DFT results

1. HNEt2 adsorbed on amorphous SiO2 with 4.1 OH per nm², coverage 0.69 per nm², reacted: C4H12N (with H from the surface, unbound): HSE06-D3//r2SCAN+rVV10 (remark: the same calculation in r2SCAN+rVV10 missed its lab check; one small patch, and a learned potential made the glass; the surface is metastable, as it has a lower form; other products may be lower) reactive adsorption energy from the gas (negative if exothermic) -1.33 eV
2. adsorbed N₂O on Si(111):H with every surface Si site bearing one H, coverage 0.87 per nm², reacted: split into N2 (unbound) and O (on Si), 1 N-O bond opened: rev-vdW-DF2//r2SCAN+rVV10 (remark: not checked against measurements; other products may be lower) reactive adsorption energy from the gas (negative if exothermic) -3.44 eV
3. HCl adsorbed on bare monoclinic HfO2(-111), coverage 0.76 per nm², reacted: split into Cl (on Hf) and H (on O), 1 Cl-H bond opened: HSE06-D3//r2SCAN+rVV10 (remark: not checked against measurements) reactive adsorption energy from the gas (negative if exothermic) -2.23 eV